r2SCAN+rVV10 gives a polar o-phase (Pca21) Hf0.5Zr0.5O2 (111) layer between two grounded Si-terminated CoSi2 (111) contacts (6 cation planes thick, ordered alloy, fluorite-type CoSi2 strained to fit the film, abrupt single-domain model, polarization counted from cubic fluorite, at the interface that the polarization points away from) (remark: not checked against measurements) a 2D density of Zr(film)···Co(electrode) close contacts of 4.4 per nm², a smallest interatomic separation between film-side Zr and electrode-side Co of 3.26 Å and an average Zr(film)–Co(electrode) contact distance of 3.41 Å.